At the PBEsol level, orthorhombic Hf₂SSeTe₂ [Pmm2, No. 25] (under an applied pressure of 2 GPa) shows a volume of 26.2 Å³/atom.